Simulation summary

When a 2D form of MoS2 (double layer, 180° relative rotation, S facing a hollow of the other layer) is calculated with rSCAN, the ionization energy is 5.66 eV.

We ran PBE+D3(BJ) on a 2D form of ScGaS3 (remark: doubtful) and found that its ionization energy is 5.00 eV.

We ran HSE03 on a 2D form of SnZnSe2 (parallel bilayer, Se-on-Se stacking) and found that its theoretical smallest direct gap is 1.167 eV.

We ran DFT (LDA) on a sheet of In2SeS (two layers, turned 180°, Se over a hollow) (remark: doubtful) and found that its electron affinity is 5.22 eV.

We ran DFT (LDA) on a 2D form of Ga2SeS (2L, θ = 180°, S atop Ga) (remark: doubtful) and found that its electron affinity is 3.95 eV.

We ran optB88-vdW on MoWSe2Te2 (P-6m2) (SL with (m, n) = (1, 1)) (remark: doubtful: it includes the strain energy of another functional's geometry) and found that its energy of formation is -0.23 eV/atom.

We ran PET-MAD-S 1.6 (machine-learned potential) on PbSnSTe (P4/mmm) and found that its volume is 30.2 Å³/atom.

We ran PBE+D3(BJ) on a 2D form of SnS2 (parallel-stacked bilayer, S on top of Sn) and found that its electron affinity is 5.38 eV.

We ran LAK on WSiC2 (P63mc) (remark: doubtful: it includes the strain energy of another functional's geometry) and found that its energy of formation is 0.34 eV/atom.

When Ni2SnBi (P-6m2) (SL with (m, n) = (1, 1)) is calculated with MACE-MPA-0 (machine-learned potential), the energy of formation is -0.12 eV/atom.

We ran MACE-MPA-0 (machine-learned potential) on Pt4GeSi3 (Pm) and found that its shear modulus (Hill average) is 60.96 GPa, its Young's modulus (Hill average) is 164.6 GPa and its highest zone-centre vibration of the computed cell is 364.4 cm⁻¹.

We ran rev-vdW-DF2 on a 2D form of GaS (parallel-stacked bilayer, S on top of Ga) and found that its theoretical band gap is 2.05 eV.

We ran AM05 on ZrSnS3Te (P21) (SL with (m, n) = (4, 4)) (remark: doubtful: it includes the strain energy of another functional's geometry) and found that its energy of formation is -0.59 eV/atom.

We ran PBE+D3(BJ) on ZrSnS2Se2 (P3m1) and found that its energy of formation is -0.97 eV/atom.

We ran DFT (LDA) on a 2D form of NbS2 (parallel bilayer, S-on-S stacking) and found that its density of states within about 0.2 eV of the Fermi level is 0.809 states/eV per atom and its binding energy of the two layers is 0.157 J/m².

When CdHgSeTe (R3m) is calculated with DFT-PBE, the lattice constant a is 4.553 Å, the lattice constant c is 22.28 Å, the density is 6.471 g/cm³, the mean distance to the nearest neighbour is 2.752 Å and the mean distance from Hg to its 4 nearest neighbours is 2.804 Å.

We ran PBE+D3(BJ) on a 2D form of NbOS (2L, θ = 180°, O atop Nb) and found that its lattice constant a is 3.132 Å, its mean distance to the nearest neighbour is 2.214 Å, its height between the outermost atoms is 8.183 Å and its spacing of the two layers' centres is 5.461 Å.

We ran DFT-PBEsol on Au2Ni2Pd2InGe (P3m1) (SL with (m, n) = (2, 2)) and found that its energy of formation is 0.06 eV/atom.

We ran DFT-PBEsol on Cs2HgPbF6 (P4/mmm) (1 + 1 superlattice) and found that its theoretical band gap is 0.39 eV.

We ran SCAN on YScIn2N4 (Cm) (remark: doubtful: it includes the strain energy of another functional's geometry) and found that its energy of formation is -0.99 eV/atom.

When Ti2NbVSi3Pd (Pmmm) (SL with (m, n) = (2, 2)) is calculated with PET-OMAD-S (machine-learned potential), the energy of formation is -0.55 eV/atom.

When In2SbAs (P3m1) (SL with (m, n) = (1, 1)) is calculated with DFT-PBE, the volume is 33.0 Å³/atom.

We ran r2SCAN+rVV10 on Sn4S4Se3Te (P3m1) and found that its density of states within about 0.4 eV of the Fermi level is 0.128 states/eV per atom.

When Li2TaSbS6 (R3) (SL with (m, n) = (2, 2)) is calculated with DFT-PBEsol, the density is 4.430 g/cm³, the mean distance to the nearest neighbour is 2.431 Å, the lattice constant a is 6.276 Å, the lattice constant c is 33.55 Å, the mean distance from Sb to its 6 nearest neighbours is 2.552 Å and the mean distance from Ta to its 6 nearest neighbours is 2.427 Å.